DFT results

alpha-GaPO₄, temperature: 300 by DFT-HSE06 → lattice thermal conductivity in its best direction at 300 K by the Boltzmann equation in HSE06 3.58 W/(m K), mean lattice thermal conductivity with one isotope of each element at 300 K by the Boltzmann equation in HSE06 2.62 W/(m K), share of the heat-carrying phonons' scattering that is by four-phonon collisions at 300 K by the Boltzmann equation in HSE06 44.0 %, free path beyond which half of the heat is carried at 300 K by the Boltzmann equation in HSE06 31.1 nm, lattice thermal conductivity along a at 300 K by the Boltzmann equation in HSE06 2.14 W/(m K), lattice thermal conductivity along b at 300 K by the Boltzmann equation in HSE06 2.14 W/(m K)
ordered Mg₀.₂Zn₀.₈O (Cmc2₁), temperature: 300 by DFT-HSE06 → lattice thermal conductivity in its best direction at 300 K by the Boltzmann equation in HSE06 32.35 W/(m K), mean lattice thermal conductivity with one isotope of each element at 300 K by the Boltzmann equation in HSE06 29.38 W/(m K), share of the heat-carrying phonons' scattering that is by four-phonon collisions at 300 K by the Boltzmann equation in HSE06 7.3 %, free path beyond which half of the heat is carried at 300 K by the Boltzmann equation in HSE06 191.4 nm, lattice thermal conductivity along a at 300 K by the Boltzmann equation in HSE06 23.73 W/(m K), lattice thermal conductivity along b at 300 K by the Boltzmann equation in HSE06 27.01 W/(m K)
CuBTeSe (Cc) by DFT-HSE06 → lattice thermal conductivity in its best direction at 300 K by the Boltzmann equation in HSE06 7.62 W/(m K)
LuMoO₄ (P1̄), temperature: 300 by DFT-HSE06 → lattice thermal conductivity in its best direction at 300 K by the Boltzmann equation in HSE06 8.31 W/(m K), mean lattice thermal conductivity with one isotope of each element at 300 K by the Boltzmann equation in HSE06 7.08 W/(m K), share of the heat-carrying phonons' scattering that is by four-phonon collisions at 300 K by the Boltzmann equation in HSE06 3.7 %, free path beyond which half of the heat is carried at 300 K by the Boltzmann equation in HSE06 39.4 nm, lattice thermal conductivity along a at 300 K by the Boltzmann equation in HSE06 7.39 W/(m K), lattice thermal conductivity along b at 300 K by the Boltzmann equation in HSE06 7.38 W/(m K)
In₅P₃Te₃ (Pc), temperature: 300 by DFT-HSE06 → lattice thermal conductivity in its best direction at 300 K by the Boltzmann equation in HSE06 3.97 W/(m K), mean lattice thermal conductivity with one isotope of each element at 300 K by the Boltzmann equation in HSE06 3.16 W/(m K), share of the heat-carrying phonons' scattering that is by four-phonon collisions at 300 K by the Boltzmann equation in HSE06 17.3 %, free path beyond which half of the heat is carried at 300 K by the Boltzmann equation in HSE06 94.1 nm, lattice thermal conductivity along a at 300 K by the Boltzmann equation in HSE06 3.58 W/(m K), lattice thermal conductivity along b at 300 K by the Boltzmann equation in HSE06 1.95 W/(m K)
CuPt-ordered Ga₀.₅Al₀.₅As by DFT-HSE06 → lattice thermal conductivity in its best direction at 300 K by the Boltzmann equation in HSE06 46.49 W/(m K)
AgHg₂AlS₄ (I4̄2m) by DFT-HSE06 → lattice thermal conductivity in its best direction at 300 K by the Boltzmann equation in HSE06 0.88 W/(m K)
Mg₂AlAsN₄ (Pmn2₁), temperature: 300 by DFT-HSE06 → lattice thermal conductivity in its best direction at 300 K by the Boltzmann equation in HSE06 77.71 W/(m K), mean lattice thermal conductivity with one isotope of each element at 300 K by the Boltzmann equation in HSE06 69.30 W/(m K), share of the heat-carrying phonons' scattering that is by four-phonon collisions at 300 K by the Boltzmann equation in HSE06 1.9 %, free path beyond which half of the heat is carried at 300 K by the Boltzmann equation in HSE06 220.7 nm, lattice thermal conductivity along a at 300 K by the Boltzmann equation in HSE06 77.71 W/(m K), lattice thermal conductivity along b at 300 K by the Boltzmann equation in HSE06 50.56 W/(m K)